[DD-r2SCAN] HfZrO4 (Pc), Au on Hf's site, net spin 0 μB at charge +1 and 1 μB at charge 0 (remark: such values missed their lab check): emission linewidth at 0 K for electron capture by the +1 charge state = 0.59 eV
[r²SCAN] baddeleyite (ZrO2), interstitial H atom next to a Ta-for-Zr substitution, most favourable atomic arrangement for each defect charge (remark: the supercell may bias an open shell's anisotropy; not checked against measurements): strain derivative of the defect formation energy, dE_f/dε, for biaxial tension in the (001) plane, q = -1, EF at the VBM = -63 meV/%, dE_f/dε (uniaxial stress ∥ [100], tensile ε > 0, q = -1, EF = E_VBM) = -52 meV/%
[harmonic transition-state theory on optB88-vdW//rev-vdW-DF2] dissociation of surface-bound SiH3OC(CH3)(CHC(CH3)(O)) into surface-bound acetylacetonate (acac) and SiH3 on Ni/Si-terminated NiSi(010) (axes b < a < c), acac: acetylacetonate (remark: the same calculation in rev-vdW-DF2 missed its lab check on barriers): log10 of the reactive sticking probability at 300 °C = 0.0
[PBE0-D3(BJ)//ωB97X-D3(BJ)] the reactant complex of the gas-phase ligand exchange CuCl + GeH4 → CuH + GeH3Cl, singlet (remark: not checked against measurements): H_rel (298 K, separated reactants as zero) = -95.2 kJ mol⁻¹
[r2SCAN-D4//ωB97X-D3(BJ)] Mo(CH2CHCH2)4 + HI → Mo(CH2CHCH2)3I + CH3CHCH2 (gas-phase protonolysis) (remark: the same calculation in ωB97M-V missed its lab check on activation energies): singlet TS enthalpy at 298 K with respect to the isolated reactants (step 2 of 2) = 22.9 kJ mol⁻¹
[r²SCAN] cubic Y2O3 (Ia-3), interstitial O, charge +1, C1 symmetry, local vibrational mode: the only one, mainly a stretch of O-O (remark: its lab check passed, but had no case like this): harmonic vibrational frequency = 1056 cm^-1, ¹⁸O-labelled mode wavenumber in the harmonic approximation (label replacing the ¹⁶O of the defect) = 1027 cm^-1, ω_harm (¹⁶O → ¹⁸O at an O 1.35 Å from the defect O) = 1027 cm^-1
[RPBE//rev-vdW-DF2] chd* → cyclo[CH2CHCHCHCHCH]* + H* on the (111) facet of Rh precovered with 6.0 Cl per square nanometre, 1.01 nm² cell, chd: 1,3-cyclohexadiene (remark: the layer rearranges into a higher form than its reference, and a lower one may exist; the reactant is unbound in this method, so this means little): forward barrier Ea,fwd, referenced to the adsorbed reactant = 0.43 eV
[HSE] La-doped HfO2/SiO2 gate stack on Si(001), Hf atom (bonded to 6 O at 1.95 to 2.75 Å; 0.3 Å into the amorphous SiO2 from the SiO2/HfO2 interface nearest the channel's upper face) in a stack (remark: one small model of the interface): ground-state intrinsic atomic orbital (IAO) charge on the hafnium atom = 1.61 e
[r2SCAN+rVV10] pristine Ir(111), band of the antisymmetric C-H stretch of CH2 bonded to C and Zn (mixed with the antisymmetric C-H stretch of CH3 bonded to C; one mode per cell) at the reacting site after the step ZnEt2 → ZnEt* + Et*, 1.0 nm² per periodic cell (remark: the product may have lower forms): average length of the bonds undergoing the stretching vibration = 1.095 Å
[TASK on r2SCAN+rVV10 geometries] P3̅m1 HfS2 with Ta at 1.7×10²¹ cm⁻³ on 11.1% of Hf sites, layered bulk, periodic dopants (q = 0), undoped r2SCAN+rVV10 cell, w/o SOC (remark: not checked against measurements; its carriers are neither clearly free nor bound): calculated band center of the majority-spin Ta d states within the gap relative to E_VBM = 1.77 eV, calculated bottom of the majority-spin tantalum d band inside the band gap above the valence-band edge = 1.46 eV, calculated majority-spin Ta d gap-level top, E − E_VBM = 2.05 eV, occupation of the majority-spin Ta d level in the band gap = 30 %, Ta character of the majority spin in-gap Ta d level = 54 %
[r2SCAN+rVV10] amorphous InGaZnO4 with a surface OH density of 6.9 nm⁻², band of the torsion of OH bonded to Ga (one mode per cell) at the reacting site before the step O-H* + SiMe3(NMe2) → O-SiMe3* + HNMe2, 1.2 nm² per periodic cell (remark: not checked against measurements; one small patch, and a learned potential made the glass): IR intensity per cell with the field normal to the surface = 19 km/mol
[r2SCAN+rVV10//rev-vdW-DF2] reaction AlH3(N(CH3)3)* → AlH3* + N(CH3)3* on Al-terminated RuAl(100) precovered with 2.5 (EtCp) per nm², slab cell with a surface area of 1.61 nm² (remark: the same calculation in rev-vdW-DF2 missed its lab check on clean surfaces' barriers; the layer rearranges into a higher form than its reference, and a lower one may exist; the barrier may be too high, as the path starts above the reactants' lowest state; the search may have missed a lower arrangement of the layer; only an estimate, as no saddle converged): forward barrier Ea,fwd, referenced to the adsorbed reactant = 0.67 eV